Computed values

Task: estimate the DFT-r2SCAN result for LiZn₂AlSe₄ (I4̄2m, #121).
Answer: net magnetic moment μ 0.00 μ_B/atom

Task: estimate the r2SCAN+U result for ZnCo₃Fe₈O₁₆ (Cm, #8).
Answer: net magnetic moment μ 0.68 μ_B/atom

Task: estimate the r2SCANh result for ZnHfN2 (P3m1).
Answer: net magnetic moment μ 0.00 μ_B/atom

Q: What does DFT-r2SCAN give for Fe₃CoAl (Cm, #8)?
A: The net magnetic moment μ is 1.85 μ_B/atom.

Q: What does DFT-r2SCAN give for NdPdP (P6₃/mmc, #194) (remark: 4f moments left out)?
A: The net magnetic moment μ is 0.00 μ_B/atom.

Task: estimate the DFT-r2SCAN result for ZnBe₂Se₃ (Cc, #9).
Answer: net magnetic moment μ 0.00 μ_B/atom

Task: estimate the DFT-HSE06 result for Tl₂HgSnSe₄ (I4̄2m, #121).
Answer: net magnetic moment μ 0.00 μ_B/atom

Task: estimate the DFT-r2SCAN result for Y₂Cu₂Sn (Cmmm, #65).
Answer: net magnetic moment μ 0.00 μ_B/atom

Task: estimate the DFT-r2SCAN result for CaZn2F6 (Pnma).
Answer: net magnetic moment μ 0.00 μ_B/atom

Task: estimate the r2SCAN+rVV10 result for CrSeI (Pmmn, #59) (remark: the magnetic order is undecided).
Answer: net magnetic moment μ 1.00 μ_B/atom

Q: What does DFT-r2SCAN give for MgZr₂N₃ (Pnma, #62)?
A: The net magnetic moment μ is 0.00 μ_B/atom.

Task: estimate the DFT-HSE06 result for RbLaMo₂O₈ (P4/nnc, #126).
Answer: net magnetic moment μ 0.00 μ_B/atom

Q: What does DFT-PBEsol give for L12 ScPt₃ (Pm3̄m, #221)?
A: The net magnetic moment μ is 0.00 μ_B/atom.

Q: What does r2SCANh give for chalcopyrite AgGaSe2 (I-42d)?
A: The net magnetic moment μ is 0.00 μ_B/atom.

Q: What does r2SCAN+rVV10 give for KCuZrTe₃ (Cmcm, #63)?
A: The net magnetic moment μ is 0.00 μ_B/atom.

Task: estimate the DFT-r2SCAN result for Zr₄Fe₄Si₇ (I4/mmm, #139).
Answer: net magnetic moment μ 0.00 μ_B/atom

Q: What does DFT-r2SCAN give for Y2ZnSe4 (Fd-3m)?
A: The net magnetic moment μ is 0.00 μ_B/atom.

Task: estimate the DFT-r2SCAN result for CeIrGe (Pnma).
Answer: net magnetic moment μ 0.29 μ_B/atom

Q: What does r2SCAN+rVV10 give for In₃PTe₃ (Pmn2₁, #31)?
A: The net magnetic moment μ is 0.00 μ_B/atom.

Task: estimate the r2SCAN+rVV10 result for Cs₂BiSb₂ (Fmmm, #69).
Answer: net magnetic moment μ 0.00 μ_B/atom

Task: estimate the DFT-HSE06 result for Rb₃LaSb₂O₆ (P3̄m1, #164).
Answer: net magnetic moment μ 0.00 μ_B/atom

Q: What does DFT-r2SCAN give for MgPd₆Sb (P4/mmm, #123)?
A: The net magnetic moment μ is 0.00 μ_B/atom.

Q: What does r2SCAN+U+rVV10 give for CoMo₃Sb₄O₄F₃₆ (P1, #1) (remark: the magnetic order is undecided)?
A: The net magnetic moment μ is 0.06 μ_B/atom.

Task: estimate the DFT-r2SCAN result for Co₂Ge₃ (C2/c, #15) (remark: the magnetic order is undecided).
Answer: net magnetic moment μ 0.03 μ_B/atom